formula	symmetry	system	theory	result
tetragonal LaNi₂B₂	I4/mmm	spin-orbit: if heavy	phonons alone in r2SCAN, at 300 K	ρph(300 K) from r2SCAN with any SOC correction 21.57 μΩ-cm; electron mean free path λ at 300 K (r2SCAN, with any SOC correction) 4.9 nm
cubic Sc₃TaRu₄	Im3̄m	spin-orbit: if heavy	the Boltzmann equation for a metal (on r2SCAN's electron-phonon coupling, with PBEsol's spin-orbit correction)	ρph(300 K) from r2SCAN with any SOC correction 4.22 μΩ-cm; r2SCAN electron-phonon resistivity at 300 K in the lowest-resistivity direction, including any SOC correction 4.22 μΩ-cm; ratio of worst-direction to best-direction resistivity in r2SCAN, after any SOC correction 1.00; electron mean free path λ at 300 K (r2SCAN, with any SOC correction) 27.0 nm; electron momentum relaxation time at 300 K (Drude model) 31.2 fs; r2SCAN square-wire resistivity ρ (w = 8 nm, T = 300 K, any SOC correction included) 15.6 μΩ-cm
monoclinic Rh₅Pt₂	C2/m	spin-orbit: if heavy	the Boltzmann equation for a metal (on r2SCAN's electron-phonon coupling, with PBEsol's spin-orbit correction)	ρph(300 K) from r2SCAN with any SOC correction 10.98 μΩ-cm; ρel-ph (T = 300 K, lowest-resistivity direction) 10.29 μΩ-cm; ratio of the largest to the smallest principal resistivity 1.19; electron mean free path λ at 300 K (r2SCAN, with any SOC correction) 4.8 nm; electron Drude lifetime τD at T = 300 K from r2SCAN, with spin–orbit correction if any 9.6 fs; r2SCAN square-wire resistivity ρ (w = 8 nm, T = 300 K, any SOC correction included) 16.7 μΩ-cm
Ti8C3N4	I4/mmm	spin-orbit: if heavy	phonons alone in r2SCAN, at 300 K	ρph(300 K) from r2SCAN with any SOC correction 22.97 μΩ-cm; electron mean free path λ at 300 K (r2SCAN, with any SOC correction) 8.6 nm
trigonal BaInSn	P3m1	spin-orbit: if heavy	the Boltzmann equation for a metal (on r2SCAN's electron-phonon coupling, with PBEsol's spin-orbit correction)	ρph(300 K) from r2SCAN with any SOC correction 96.95 μΩ-cm; ρel-ph (T = 300 K, lowest-resistivity direction) 91.50 μΩ-cm; ratio of the largest to the smallest principal resistivity 1.20; electron mean free path λ at 300 K (r2SCAN, with any SOC correction) 3.2 nm; electron Drude lifetime τD at T = 300 K from r2SCAN, with spin–orbit correction if any 5.1 fs; r2SCAN square-wire resistivity ρ (w = 8 nm, T = 300 K, any SOC correction included) 125.6 μΩ-cm
monoclinic Pr₂C₂H	P2₁/m	spin-orbit: if heavy	phonons alone in r2SCAN, at 300 K	ρph(300 K) from r2SCAN with any SOC correction 39.79 μΩ-cm; electron mean free path λ at 300 K (r2SCAN, with any SOC correction) 4.9 nm
tetragonal Y₃Zr₂Sb₃	P4/mmm	spin-orbit: if heavy	the Boltzmann equation for a metal (on r2SCAN's electron-phonon coupling, with PBEsol's spin-orbit correction)	ρph(300 K) from r2SCAN with any SOC correction 44.49 μΩ-cm; ρel-ph (T = 300 K, lowest-resistivity direction) 33.00 μΩ-cm; ratio of the largest to the smallest principal resistivity 4.45; electron mean free path λ at 300 K (r2SCAN, with any SOC correction) 6.1 nm; electron Drude lifetime τD at T = 300 K from r2SCAN, with spin–orbit correction if any 12.7 fs; r2SCAN square-wire resistivity ρ (w = 8 nm, T = 300 K, any SOC correction included) 53.1 μΩ-cm
tetragonal LiSc₃O₄	I4/mmm	spin-orbit: if heavy	phonons alone in r2SCAN, at 300 K	ρph(300 K) from r2SCAN with any SOC correction 18.13 μΩ-cm; electron mean free path λ at 300 K (r2SCAN, with any SOC correction) 7.1 nm
tetragonal Zr₂Zn	I4/mcm	spin-orbit: if heavy	phonons alone in r2SCAN, at 300 K	ρph(300 K) from r2SCAN with any SOC correction 72.58 μΩ-cm; electron mean free path λ at 300 K (r2SCAN, with any SOC correction) 3.1 nm
hexagonal Ti₂CdN	P6₃/mmc	spin-orbit: if heavy	phonons alone in r2SCAN, at 300 K	ρph(300 K) from r2SCAN with any SOC correction 22.18 μΩ-cm; electron mean free path λ at 300 K (r2SCAN, with any SOC correction) 7.4 nm
BiSc4Te3	P-6m2	spin-orbit: if heavy	the Boltzmann equation for a metal (on r2SCAN's electron-phonon coupling, with PBEsol's spin-orbit correction)	ρph(300 K) from r2SCAN with any SOC correction 38.63 μΩ-cm; r2SCAN electron-phonon resistivity at 300 K in the lowest-resistivity direction, including any SOC correction 31.14 μΩ-cm; ratio of worst-direction to best-direction resistivity in r2SCAN, after any SOC correction 1.41; electron mean free path λ at 300 K (r2SCAN, with any SOC correction) 6.8 nm; electron momentum relaxation time at 300 K (Drude model) 16.5 fs; r2SCAN square-wire resistivity ρ (w = 8 nm, T = 300 K, any SOC correction included) 51.4 μΩ-cm
Zr2GeTe	P63/mmc	spin-orbit: if heavy	the Boltzmann equation for a metal (on r2SCAN's electron-phonon coupling, with PBEsol's spin-orbit correction)	ρph(300 K) from r2SCAN with any SOC correction 33.30 μΩ-cm; r2SCAN electron-phonon resistivity at 300 K in the lowest-resistivity direction, including any SOC correction 30.09 μΩ-cm; ratio of worst-direction to best-direction resistivity in r2SCAN, after any SOC correction 1.41; electron mean free path λ at 300 K (r2SCAN, with any SOC correction) 13.0 nm; electron Drude lifetime τD at T = 300 K from r2SCAN, with spin–orbit correction if any 26.1 fs; r2SCAN square-wire resistivity ρ (w = 8 nm, T = 300 K, any SOC correction included) 66.7 μΩ-cm